Calculated properties

* Q³ α-cristobalite SiO2(101) surface (4.9 SiOH nm⁻²), band of the O-H stretch of weakly hydrogen-bonded OH bonded to Si (the higher in wavenumber of 2 such; 2 modes per cell) at the reacting site before the step O-SiMe3* + SiCl4 → O-SiCl3* + SiMe3Cl (earlier: SiMe3(NMe2) binds at O-H and loses NMe2 as HNMe2), 1.6 nm² supercell: r2SCAN+rVV10 (remark: such values missed their lab check in r2SCAN+rVV10) harmonic wavenumber (intensity-weighted mean) 3751 cm-1, harmonic wavenumber with D in place of H 2732 cm-1
* a 5-atom W cluster on hydroxylated monoclinic HfO2(-111), with 2.3 terminal OH and 2.3 bridging OH per nm², lowest heaped or upright form: r2SCAN+rVV10 shortest W-W distance within the cluster 2.37 Å, shortest distance to a surface O atom 2.11 Å, net Bader charge on the cluster 0.82 e, net Hirshfeld spin moment on the cluster 0.0 μB, adhesion energy against the free cluster frozen in this shape (positive if bound) 7.60 eV